{"formula": "gallium antimonide (GaSb)", "case": "hydrogen-vacancy pair (H_i–V_Sb), charge state +2, C_3v symmetry", "xc": "PBEsol at r2SCAN's lattice", "H–Ga bond length at the defect (64-site supercell, single k-point) [Å]": 1.597}
{"formula": "gallium phosphide (GaP)", "case": "hydrogen-vacancy pair (H_i–V_P), charge state -1, Cs symmetry", "xc": "HSE06 at r2SCAN's lattice", "H–Ga bond length at the defect (64-site supercell, single k-point) [Å]": 1.583}